DFT results

At the r²SCAN level, NbCrB (space group Pnma) shows a CIE L* of 79, an a* of -1, a CIELAB b* (+ yellow, − blue) of 2 and a CIELAB chroma of 2.